Within HLE17, tetragonal BeGa2Te4 (No. 82) (biaxial ε∥ = -1%, (001) plane) is found to have a hole mass (harmonic mean over directions) of 0.315 m_e.

Measurements on CoSn (P6/mmm) find a formation enthalpy of -7 kcal/mol (298 K). Within AM05, monoclinic CoSn (No. 12) (remark: doubtful: it includes the strain energy of another functional's geometry) is found to have a formation energy of -0.15 eV/atom.